Simulation summary

| Formula | Case | Functional | Remark | Result |
|---|---|---|---|---|
| InGaZnO₄ in a low-density amorphous state at 5.53 g/cm³ | mean spectrum of 8 random O atoms, pristine structure from quench run 3, 1 eV line broadening, absolute energy scale set by the measured peak of ZnO | LAK with a full core hole on r2SCAN geometries | not checked against measurements; a learned potential made the glass | O K-edge absorption cross section at the 1st of 2 peaks 0.93 Mb; oxygen K-edge photoabsorption cross section at peak 2 of 2 0.70 Mb |
| amorphous InGaZnO_x (In/Ga/Zn molar ratio 1/3/6) | O atom (neighbours Zn at 1.91 Å (which has 3 O), Zn at 1.96 Å (5 O), In at 2.08 Å (4 O); 2.77 Å from the defect) at an O vacancy (charge 0; the missing O was bonded to 1 In, 1 Ga and 2 Zn; nearest metals Ga at 1.7 Å, Zn at 1.7 Å, Zn at 1.9 Å, In at 2.8 Å and Ga at 3.5 Å), broadening of 1 eV, energy axis shifted so the ZnO peak matches experiment | r2SCAN with a full core hole | not checked against measurements; a learned potential made the glass | O K-edge absorption cross section at the 1st of 3 peaks 0.90 Mb; oxygen K-edge photoabsorption cross section at peak 2 of 3 0.44 Mb; O K-edge XANES peak cross-section (peak 3 of 3) 0.45 Mb |
| amorphous InGaZnO_x (In/Ga/Zn molar ratio 5/1/3) | O atom (neighbours Zn at 2.08 Å (which has 4 O), In at 2.14 Å (5 O), In at 2.15 Å (5 O), In at 2.28 Å (6 O); 2.69 Å from the defect) at an O vacancy (charge 0; the missing O was bonded to 2 In and 2 Zn; nearest metals In at 1.4 Å, Zn at 1.8 Å, Zn at 2.6 Å, In at 2.6 Å and Zn at 3.1 Å), broadening of 1 eV, energy axis shifted so the ZnO peak matches experiment | r2SCAN with half a core hole | not checked against measurements; a learned potential made the glass | O K-edge absorption cross section at the 1st of 4 peaks 0.84 Mb; oxygen K-edge photoabsorption cross section at peak 2 of 4 1.04 Mb; O K-edge XANES peak cross-section (peak 3 of 4) 0.84 Mb; O K-edge NEXAFS peak height (absolute cross section, 4th of 4 peaks) 0.33 Mb |
| amorphous InGaZnO_x (In/Ga/Zn molar ratio 5/1/6) | mean spectrum of 32 random O atoms, no defects present, broadening width 1 eV, energy scale anchored to the peak measured in ZnO | r2SCAN with half a core hole | not checked against measurements; a learned potential made the glass | X-ray absorption cross section at the single peak of the oxygen K edge 0.94 Mb |
| amorphous In₂O₃ | O atom (neighbours In at 2.09 Å (which has 6 O), In at 2.15 Å (6 O), In at 2.18 Å (6 O), In at 2.32 Å (6 O)), pristine structure from quench run 2, 1 eV line broadening, absolute energy scale set by the measured peak of ZnO | r2SCAN with half a core hole | not checked against measurements; a learned potential made the glass | O K-edge absorption cross section at the 1st of 3 peaks 1.18 Mb; oxygen K-edge photoabsorption cross section at peak 2 of 3 1.08 Mb; O K-edge XANES peak cross-section (peak 3 of 3) 0.38 Mb |
| amorphous InGaZnO_x (In/Ga/Zn molar ratio 2/1/2) | O atom (neighbours Zn at 2.05 Å (which has 4 O), In at 2.16 Å (5 O), In at 2.32 Å (5 O), In at 2.32 Å (5 O)), pristine structure from quench run 1, 1 eV line broadening, absolute energy scale set by the measured peak of ZnO | r2SCAN with half a core hole | not checked against measurements; a learned potential made the glass | O K-edge absorption cross section at the 1st of 4 peaks 1.33 Mb; oxygen K-edge photoabsorption cross section at peak 2 of 4 0.69 Mb; O K-edge XANES peak cross-section (peak 3 of 4) 0.71 Mb; O K-edge NEXAFS peak height (absolute cross section, 4th of 4 peaks) 0.50 Mb |
| amorphous InGaZnO_x (In/Ga/Zn molar ratio 1/2/1) | O atom (neighbours Ga at 1.85 Å (which has 4 O), Zn at 1.91 Å (4 O), In at 2.15 Å (6 O)), pristine structure from quench run 1, 1 eV line broadening, absolute energy scale set by the measured peak of ZnO | r2SCAN with a full core hole | not checked against measurements; a learned potential made the glass | O K-edge absorption cross section at the 1st of 3 peaks 1.37 Mb; oxygen K-edge photoabsorption cross section at peak 2 of 3 0.97 Mb; O K-edge XANES peak cross-section (peak 3 of 3) 0.39 Mb |
| amorphous In-Zn-O with In:Zn = 1:1 | O atom (neighbours In at 2.01 Å (which has 5 O), In at 2.12 Å (5 O), In at 2.12 Å (6 O)), pristine structure from quench run 4, 1 eV line broadening, absolute energy scale set by the measured peak of ZnO | r2SCAN with a full core hole | not checked against measurements; a learned potential made the glass | O K-edge absorption cross section at the 1st of 3 peaks 1.12 Mb; oxygen K-edge photoabsorption cross section at peak 2 of 3 0.64 Mb; O K-edge XANES peak cross-section (peak 3 of 3) 0.54 Mb |
| amorphous In-Ga-Zn oxide (In:Ga:Zn = 2:1:1) | O atom (neighbours Zn at 1.89 Å (which has 4 O), Zn at 1.96 Å (4 O), In at 2.09 Å (5 O), Zn at 2.19 Å (5 O); 2.5 Å from the defect) at an O vacancy (charge +2; the missing O was bonded to 3 In and 1 Zn; nearest metals In at 2.1 Å, In at 2.4 Å, Zn at 2.5 Å, In at 2.8 Å and Zn at 3.1 Å), 1 eV broadening, energy scale calibrated to ZnO's measured peak | r2SCAN with half a core hole | not checked against measurements; a learned potential made the glass; includes a lasting rearrangement of the glass | O K-edge absorption cross section at the 1st of 5 peaks 1.00 Mb; oxygen K-edge photoabsorption cross section at peak 2 of 5 1.06 Mb; O K-edge XANES peak cross-section (peak 3 of 5) 0.59 Mb; O K-edge NEXAFS peak height (absolute cross section, 4th of 5 peaks) 0.55 Mb; O K-edge NEXAFS peak height (absolute cross section, 5th of 5 peaks) 0.50 Mb |
| amorphous Ga₂O₃ | O atom (neighbours Ga at 1.88 Å (which has 5 O), Ga at 1.92 Å (5 O), Ga at 1.96 Å (5 O)), pristine structure from quench run 4, 1 eV line broadening, absolute energy scale set by the measured peak of ZnO | r2SCAN with a full core hole | not checked against measurements; a learned potential made the glass | O K-edge absorption cross section at the 1st of 2 peaks 1.18 Mb; oxygen K-edge photoabsorption cross section at peak 2 of 2 0.82 Mb |
| amorphous In-Ga-O with In:Ga = 3:1 | O atom (neighbours Ga at 1.82 Å (which has 5 O), In at 2.06 Å (7 O), In at 2.10 Å (6 O)), pristine structure from quench run 2, 1 eV line broadening, absolute energy scale set by the measured peak of ZnO | LAK with a full core hole on r2SCAN geometries | not checked against measurements; a learned potential made the glass | O K-edge absorption cross section at the 1st of 2 peaks 0.67 Mb; oxygen K-edge photoabsorption cross section at peak 2 of 2 0.83 Mb |
| amorphous In-Ga-Zn oxide (In:Ga:Zn = 4:2:3) | O atom (neighbours Ga at 1.84 Å (which has 4 O), Ga at 1.84 Å (4 O), In at 2.20 Å (6 O)), defect-free, quenched sample 3, 1 eV broadening, energy scale calibrated to ZnO's measured peak | r2SCAN with half a core hole | not checked against measurements; a learned potential made the glass | O K-edge absorption cross section at the 1st of 3 peaks 1.18 Mb; oxygen K-edge photoabsorption cross section at peak 2 of 3 1.28 Mb; O K-edge XANES peak cross-section (peak 3 of 3) 0.41 Mb |